First-principles data

monoclinic TaAlSrO5 (C2/c), (100) facet, against: GaN
functional: r2SCAN meta-GGA
remark: about 0.5 eV less on a face of like energy
ionization potential (semilocal DFT): 6.92 eV
χ (semilocal DFT): 2.45 eV

monoclinic ScBi2YO8 (C2/c), (22-1) facet
functional: r2SCAN meta-GGA
ionization potential (semilocal DFT): 7.58 eV
χ (semilocal DFT): 6.18 eV

Hg3(BF4)2ClF3 (R-3), (01-12) surface
functional: r2SCAN+rVV10
remark: about 0.6 eV more on a face of like energy
ionization potential (semilocal DFT): 8.73 eV
χ (semilocal DFT): 6.00 eV

rhombohedral BaSb2P4O16 (R-3), (0001) facet
functional: r2SCAN+rVV10
ionization potential (semilocal DFT): 10.34 eV
χ (semilocal DFT): 7.74 eV

orthorhombic GeSi2O6 (Pnma), (100) facet, against: GaAs
functional: r2SCAN+rVV10
ionization potential (semilocal DFT): 8.84 eV
χ (semilocal DFT): 4.09 eV

tetragonal TiBaN2 (P4/nmm), (001) facet
functional: r2SCAN meta-GGA
ionization potential (semilocal DFT): 1.79 eV
χ (semilocal DFT): 0.78 eV

orthorhombic Ti4GaGe2AsO16 (Pmma), (001) facet
functional: r2SCAN meta-GGA
ionization potential (semilocal DFT): 8.00 eV
χ (semilocal DFT): 6.20 eV

tetragonal mercury gallium sulfide (I-4), (100) facet
functional: r2SCAN+rVV10
remark: about 0.4 eV less on a face of like energy
ionization potential (semilocal DFT): 7.05 eV
χ (semilocal DFT): 4.90 eV

scandium orthoaluminate perovskite, (112) facet, against: SiC
functional: r2SCAN meta-GGA
ionization potential (semilocal DFT): 7.65 eV
χ (semilocal DFT): 2.41 eV

monoclinic Bi3Li2RbSe6 (C2/m), (001) facet
functional: r2SCAN+rVV10
remark: about 2.1 eV more on a face of like energy
ionization potential (semilocal DFT): 2.43 eV
χ (semilocal DFT): 1.01 eV

rhombohedral strontium orthovanadate (R-3m), (01-15) facet
functional: r2SCAN meta-GGA
remark: about 2.6 eV less on a face of like energy; the crystal distorts in a learned potential
ionization potential (semilocal DFT): 6.80 eV
χ (semilocal DFT): 2.70 eV

Li8Zn4Al2VSbS16 (P2), (11-1) surface
functional: r2SCAN+rVV10
remark: from the mean of two faces 0.6 eV apart
ionization potential (semilocal DFT): 6.12 eV
χ (semilocal DFT): 4.58 eV

tetragonal GaInHgS4 (I-4), (100) facet
functional: r2SCAN+rVV10
ionization potential (semilocal DFT): 7.00 eV
χ (semilocal DFT): 5.16 eV

trigonal Cd2OF2 (P-3m1), (0001) facet
functional: r2SCAN+rVV10
ionization potential (semilocal DFT): 7.64 eV
χ (semilocal DFT): 6.24 eV

monoclinic Sc2Y4O9 (C2/m), (20-1) facet
functional: r2SCAN meta-GGA
ionization potential (semilocal DFT): 6.70 eV
χ (semilocal DFT): 2.46 eV

tetragonal AlSr3O4F (I4/mcm), (100) facet
functional: r2SCAN+rVV10
remark: about 3.0 eV less on a face of like energy
ionization potential (semilocal DFT): 4.29 eV
χ (semilocal DFT): -0.81 eV